DFT results

| formula | space group | system | method | remark | result |
|---|---|---|---|---|---|
| α-quartz SiO2 | - | C(O)–P(Si) center, charge +1, spin 1, about C1 symmetry, nucleus: O with 2 Si at 1.61 to 1.62 Å, 2.7 Å from the atom with the most spin | DD-PBE0 on HSE06 geometries | - | isotropic hyperfine parameter a for ¹⁷O -10.7 MHz; ¹⁷O dipolar hyperfine coupling T (A∥ = a_iso + 2T) -2.15 MHz; oxygen-17 quadrupole coupling constant (QCC) -5.24 MHz; integrated spin magnetization in the atom's Voronoi volume 0.029 electrons |
| HfO2 | Pca21, No. 29 | point defect Si(Hf), charge -1, spin 1/2, about C1 symmetry, nucleus: O with 1 Si at 1.68 Å and 2 Hf at 2.17 to 2.22 Å, 1.68 Å from the atom with the most spin | HSE06 | the electron may be partly the host's own | isotropic hyperfine parameter a for ¹⁷O -68.4 MHz; ¹⁷O dipolar hyperfine coupling T (A∥ = a_iso + 2T) -10.7 MHz; integrated spin magnetization in the atom's Voronoi volume 0.066 electrons; site-projected net spin of s character (PAW sphere) 0.008 electrons; p-orbital spin population in the atom's PAW sphere 0.047 electrons |